First-principles data

Sc2TeO6 [P321]
functional: r2SCAN
crystallographic density Dx: 4.88 g/cm^3
formation energy ΔEcp relative to the most competing phases: -77 meV atom⁻¹
atomization energy per atom: 5.74 eV per atom

libethenite-type cobalt hydroxide phosphate
functional: r2SCAN+U+rVV10
crystallographic density Dx: 3.83 g/cm^3
formation energy ΔEcp relative to the most competing phases: -13 meV atom⁻¹

Ta3SiC [Pnma]
functional: r2SCAN
crystallographic density Dx: 13.58 g/cm^3
formation energy ΔEcp relative to the most competing phases: 72 meV atom⁻¹
atomization energy per atom: 7.85 eV per atom
DOS(EF): 0.33 per eV per atom

Fe5Ga2B2 [Cmce]
functional: r2SCAN
crystallographic density Dx: 7.50 g/cm^3
formation energy ΔEcp relative to the most competing phases: 74 meV atom⁻¹
atomization energy per atom: 4.72 eV per atom
DOS(EF): 0.42 per eV per atom

AlB2-type yttrium diboride [P6/mmm]
functional: r2SCAN
crystallographic density Dx: 5.04 g/cm^3
formation energy ΔEcp relative to the most competing phases: -8 meV atom⁻¹
atomization energy per atom: 6.12 eV per atom
DOS(EF): 0.28 per eV per atom
measured: density 5.05 g/cm³ (AlB2 type, calculated from lattice parameters)

C14 ScRu2
functional: r2SCAN
crystallographic density Dx: 8.48 g/cm^3
atomization energy per atom: 5.94 eV per atom
DOS(EF): 1.012 per eV per atom

Ni3Cu13 [Im-3m]
functional: r2SCAN
crystallographic density Dx: 9.28 g/cm^3
formation energy ΔEcp relative to the most competing phases: 18 meV atom⁻¹
atomization energy per atom: 4.02 eV per atom
DOS(EF): 0.39 per eV per atom

CrB-type ScSi [Cmcm]
functional: r2SCAN
crystallographic density Dx: 3.36 g/cm^3
formation energy ΔEcp relative to the most competing phases: -79 meV atom⁻¹
atomization energy per atom: 5.21 eV per atom
DOS(EF): 0.49 per eV per atom
measured: density 3.36 g/cm³ (CrB type)

ordered Sr0.8Ca0.2Cl2 [Immm]
functional: r2SCAN+rVV10
crystallographic density Dx: 3.02 g/cm^3
formation energy ΔEcp relative to the most competing phases: 19 meV atom⁻¹
atomization energy per atom: 4.43 eV per atom

Zn4MnTe4Se [I-4]
functional: r2SCAN
crystallographic density Dx: 5.39 g/cm^3
formation energy ΔEcp relative to the most competing phases: 34 meV atom⁻¹
atomization energy per atom: 2.68 eV per atom

MgPd [P4/mmm]
functional: r2SCAN
crystallographic density Dx: 6.93 g/cm^3
atomization energy per atom: 3.62 eV per atom
DOS(EF): 0.323 per eV per atom

Ca3Ni7B2 [P63/mmc]
functional: r2SCAN
crystallographic density Dx: 5.79 g/cm^3
formation energy ΔEcp relative to the most competing phases: 8 meV atom⁻¹
atomization energy per atom: 4.58 eV per atom
DOS(EF): 0.31 per eV per atom

Mg3Hf2Ni2 [Cmmm]
functional: r2SCAN
crystallographic density Dx: 6.91 g/cm^3
formation energy ΔEcp relative to the most competing phases: 29 meV atom⁻¹
atomization energy per atom: 4.14 eV per atom
DOS(EF): 0.41 per eV per atom

stannite Cu2ZnGeSe4 [I-42m]
functional: r2SCAN
crystallographic density Dx: 5.54 g/cm^3
formation energy ΔEcp relative to the most competing phases: 8 meV atom⁻¹
atomization energy per atom: 3.34 eV per atom
measured: density 5.48 g/cm³ (stannite, pycnometry)

Re2Be [I4/mcm]
functional: revTPSS
crystallographic density Dx: 17.72 g/cm^3
DOS(EF): 0.44 per eV per atom

L10 MnIr [P4/mmm]
functional: r2SCAN
crystallographic density Dx: 15.13 g/cm^3
formation energy ΔEcp relative to the most competing phases: -132 meV atom⁻¹
atomization energy per atom: 5.63 eV per atom
DOS(EF): 0.47 per eV per atom